DFT results

* Si–O bond cleavage in SiH(OSiH3)2–OSiH3 (HSQ cluster model) by HF in aqueous solution, 1 M etchant, 3 more waters treated explicitly, associative channel: ωB97M-V/SMD//B3LYP-D4 (remark: this method missed its lab check) relative Gibbs energy of the pre-reactive complex (25 °C, separated reactants as zero) 39.6 kJ/mol, free energy of TS1 (Si–F formation with H transfer) relative to the isolated reactants at 25 °C 59.9 kJ/mol, Gibbs free energy at 25 °C of adduct intermediate Int1 referenced to the infinitely separated reactants 51.6 kJ/mol, Gibbs free energy change from the separated reactants to the second intermediate, an adduct, at 25 °C 45.3 kJ/mol, free energy of the third transition state (Si-O bond breaking) with respect to the isolated reactants at 25 °C 46.3 kJ/mol, free energy of the product complex with respect to the isolated reactants at 25 °C 26.1 kJ/mol
* reaction chain-C6* → CCCCC* + C* on Al/Rh-terminated RhAl(110), chain-C6: a chain of bare carbon atoms: RPBE//rev-vdW-DF2 (remark: not checked against measurements) energy of reaction with all species adsorbed separately 1.45 eV
* RuAl (Pm-3m), in biaxial tension in (110), equal strains in the plane, free along its normal: r2SCAN (remark: run without spin, though a magnetic state lies lower at the highest stress; past the first instability in r2SCAN) mean in-plane Cauchy stress at a biaxial strain of 8% 22.2 GPa, mean in-plane Cauchy stress at a biaxial strain of 10% 24.0 GPa, mean in-plane Cauchy stress at a biaxial strain of 11.1% 24.2 GPa, mean in-plane Cauchy stress at a biaxial strain of 12% 24.1 GPa, mean in-plane Cauchy stress at a biaxial strain of 13% 23.5 GPa, mean in-plane Cauchy stress at a biaxial strain of 14% 21.9 GPa
* gaseous Nb4F20 in the saturated vapor over solid Nb4F20, molecular crystal in the C2/m structure, primitive cell of 1 formula unit: PBE0-D4//rev-vdW-DF2 (remark: the same calculation in rev-vdW-DF2 missed its lab check on differences between like compounds; melting and decomposition are ignored) mole fraction in the saturated vapor at a total pressure of 1 Torr 1
* bare (111)-oriented copper surface, Si atom (bonded to 2 H, and to 3 Cu of the surface) of intact adsorbed Si3H8, areal coverage of 1.14 per square nanometer: RPBE ΔSCF on r²SCAN+rVV10 geometries (remark: not checked against measurements; partly dissociated, with a bond stretched by over 18%) core-level Si 2p3/2 binding-energy shift (relative to Si bonded to 2 H and 2 Si in gaseous Si3H8, after adding the adsorbate-free surface's work function) -1.82 eV
* substitutional N on the O site in amorphous In-Ga-O (In:Ga = 1:1), Ga–O bond distances of 1.85, 1.88 and 2.04 Å at this oxygen site before the defect is introduced: r2SCAN (remark: a learned potential made the glass; not checked against measurements, and a related check on crystals missed; a single hole may be bound too weakly; one site in one model) effective correlation energy U -0.46 eV
* amorphous 1:4:1 indium-gallium-zinc oxide, O atom (bonded to 3 Ga; 3.26 Å from the defect) at interstitial H (charge -1; as a hydroxyl; nearest metals Ga at 2.4 Å, Ga at 2.5 Å, Ga at 2.9 Å, In at 3.1 Å and Ga at 3.3 Å): r2SCAN (remark: such values missed their lab check; a learned potential made the glass; metals trap two of the electrons, and in HSE06 such forms are almost never as stable as charge +1) ¹⁷O quadrupolar coupling constant C_Q 4.88 MHz, EFG asymmetry parameter η 0.41
* O_i in a-In-Ga-Zn-O (In:Ga:Zn = 3:2:1), at a site where it rests at charge 0 as a peroxide ion, with O bonded to Ga at 1.91 Å, In at 2.16 Å, and O bonded to Zn at 1.98 Å, Ga at 2.01 Å: DD-PBE0 (remark: a learned potential made the glass; not checked against measurements, and a related check on crystals missed; a single hole may be bound too weakly; one site in one model) effective correlation energy U -1.08 eV
* formation of Rh(CO)2* and CH3CHCH2* from Rh(CH2CHCH2)(CO)2* and H* on the Si-terminated (011) facet of MnP-type RhSi (b < a < c setting): optB88-vdW//rev-vdW-DF2 (remark: the same calculation in rev-vdW-DF2 missed its lab check; only an estimate, as no saddle converged) barrier height from the separately adsorbed reactants 0.32 eV
* InGaZnO4 with an amorphous structure, O atom (bonded to 2 In, 1 Ga and 1 Zn; 3.89 Å from the defect) at interstitial H (charge -1; as a hydroxyl; nearest metals Ga at 2.3 Å, In at 2.4 Å, Ga at 2.4 Å, Ga at 2.6 Å and In at 3.0 Å): HSE06 on r²SCAN geometries (remark: such values missed their lab check; a learned potential made the glass; metals trap two of the electrons, and in HSE06 such forms are almost never as stable as charge +1; includes a lasting rearrangement of the glass) ¹⁷O quadrupolar coupling constant C_Q 2.81 MHz
* zinc-blende GeSi (F-43m), interstitial P, ordered model, charge +1, no free-carrier scattering, 1e20 defects/cm³: HSE06 (partly with r²SCAN force constants) + T-matrix and Boltzmann transport (remark: the same calculation in r2SCAN missed its lab check on dopants that give free carriers; from a small supercell, whose images affect the defect strongly; the real, disordered material conducts heat much less well; rough, as an atom is too loosely held to be harmonic) mean defect-induced phonon scattering rate at 0.5 THz 0.011 ns⁻¹, mean defect-induced phonon scattering rate at 1 THz 0.29 ns⁻¹, mean defect-induced phonon scattering rate at 1.5 THz 1.1 ns⁻¹, mean defect-induced phonon scattering rate at 2 THz 6.5 ns⁻¹, mean defect-induced phonon scattering rate at 3 THz 65 ns⁻¹, mean defect-induced phonon scattering rate at 4 THz 110 ns⁻¹
* 3C-silicon carbide, point defect Cl_C: r²SCAN with HSE06 band edges (1+/2+) charge transition level above the VBM 1.79 eV, (1+/2+) charge transition level below the CBM 0.44 eV
* gas-phase reaction NbMe5 + H2O → NbMe4(OH) + CH4: transition-state theory on PBE0-D3(BJ) (remark: not checked against measurements; the barrier from the reactants' complex may be much higher) log10 of the rate per molecule in s⁻¹ at a co-reactant partial pressure of 100 Pa and 200 °C 0.0, log10 of the rate per molecule in s⁻¹ at a co-reactant partial pressure of 100 Pa and 300 °C 0.4, log10 of the rate per molecule in s⁻¹ at a co-reactant partial pressure of 100 Pa and 400 °C 0.7
* MoP (P-6m2), free-standing 1.12 nm thick (10-10) film, 8 atomic layers, unlike faces with the top one P-terminated, with 9.7 F atoms/nm² adsorbed in an ordered layer on the top face, 300 K, current along [0001], by projection on atomic spheres: r2SCAN ballistic conductance projected onto the F adsorbate, normalized to the total 0.9 %, fraction of the ballistic conductance carried by layer 1 from the top (P) 1.6 %, fraction of the ballistic conductance carried by layer 2 from the top (Mo) 32.4 %, fraction of the ballistic conductance carried by layer 3 from the top (P) 2.1 %, fraction of the ballistic conductance carried by layer 4 from the top (Mo) 19.4 %, fraction of the ballistic conductance carried by layer 5 from the top (P) 1.1 %
* gas-phase OH⁺ formation via e⁻ + BO(OH) → BO + OH⁺ + 2e⁻: PBE0-D3(BJ)//ωB97X-D3(BJ) (remark: not checked against measurements) minimum energy thermochemically required for the reaction at 0 K 19.01 eV
* CuAu-ordered GaAlAs2, point defect Rh_Ga, ordered alloy: HSE06 (remark: less sure for a partly filled d or f shell; a charge may not be stable) (1+/2+) charge transition level above the VBM 0.07 eV, (1+/2+) charge transition level below the CBM 1.78 eV, (2-/1-) charge transition level above the VBM 1.77 eV, (2-/1-) charge transition level below the CBM 0.08 eV
* antipolar orthorhombic (Pbca) HfO2 with Ce on 12.5% of the cation sites, with the dopants filling adjacent cation planes in turn, normal to the polar phase's a axis, no external stress, supercell composition Hf28Ce4O64: r²SCAN+rVV10 average volume per cation 33.85 Å3
* gas-phase dissociative ionization e⁻ + In(MeCp)Me → In(MeCp)⁺ + CH3 + 2 e⁻: r²SCAN-D4//ωB97X-D3(BJ) (remark: not checked against measurements; a structure keeps a stray imaginary mode) minimum energy thermochemically required for the reaction at 0 K 7.69 eV
* gaseous GaMe2(CH2Ph), name: (benzyl)dimethylgallium: ωB97M-V//ωB97X-D3(BJ) (remark: not checked against measurements) IE_ad 7.40 eV, adiabatic electron affinity 0.16 eV, vertical detachment energy of the anion 0.90 eV
* CH2OH(ads) → CH2(ads) + OH(ads) on Ru(10-15): r²SCAN+rVV10//rev-vdW-DF2 (remark: not checked against measurements) energy of reaction with all species adsorbed separately -1.16 eV
* gas-phase dissociation EtCOOH⁺ → CH3CH2CO2⁺ (rearranged) + H, parent molecule: propionic acid: ωB97M-V//ωB97X-D3(BJ) (remark: not checked against measurements) fragmentation energy at 0 K 1.36 eV
* V_O in amorphous In-Ga-Zn-O (In:Ga:Zn = 1:1:2 at. ratio), averaged over sites, Fermi level at EC, chemical potential from ½O2: HSE06 (relaxed in HSE06) (remark: a learned potential made the glass; not checked against measurements; some of its traps are shallow in r2SCAN, and may ionise in a larger cell) energy of formation for charge state 0 3.48 eV
* gaseous HfF2Cl2, name: dichlorodifluorohafnium: ωB97M-V without VV10//ωB97X-D3(BJ) molecular dipole moment 0.11 D
* initially bare Ge(100), with buckled dimers (p(2×2)), after adsorbing 3.1 HF per nm², removal of one surface atom as GeF(g), 1.28 nm² cell: RPBE//r²SCAN+rVV10 (remark: not checked against measurements; an upper bound) energy of removal at the most favourable site found, using surface ligands where any are needed 3.63 eV